Computed values

When the (001) surface of Th7Zr3O20 (thorium zirconium oxide) (#2) is calculated with the study of adsorption in HSE06 (starting from r2SCAN's structures), the hybrid-DFT (HSE06) adsorption energy for *F is 1.57 eV. When the (0001) surface of SrCaHf2O6 (R-3) is calculated with the study of adsorption in HSE06 (starting from r2SCAN's structures), the hybrid-DFT (HSE06) adsorption energy for *F is 1.65 eV. We ran the study of adsorption in HSE06 (starting from r2SCAN's structures) on the (0001) surface of Ba2Be2HfO6 (R-3m) and found that its hybrid-DFT (HSE06) adsorption energy for *F is 1.25 eV. We ran the study of adsorption in HSE06 (starting from r2SCAN's structures) on the (0001) surface of CaZrO3 (R-3) and found that its hybrid-DFT (HSE06) adsorption energy for *F is 1.67 eV. When the (001) surface of Sr2HfO4 (Pbca) is calculated with the study of adsorption in HSE06 (starting from r2SCAN's structures), the hybrid-DFT (HSE06) adsorption energy for *F is 0.69 eV. We ran the study of adsorption in HSE06 (starting from r2SCAN's structures) on the (001) surface of Ba2HfO4 (barium hafnium oxide) (#139) and found that its hybrid-DFT (HSE06) adsorption energy for *F is 0.85 eV. When the (010) surface of ThZrO4 (P2/c) is calculated with the study of adsorption in HSE06 (starting from r2SCAN's structures), the hybrid-DFT (HSE06) adsorption energy for *F is 1.42 eV. We ran the study of adsorption in HSE06 (starting from r2SCAN's structures) on the (001) surface of Ruddlesden–Popper Ba3Zr2O7 and found that its hybrid-DFT (HSE06) adsorption energy for *F is 0.88 eV.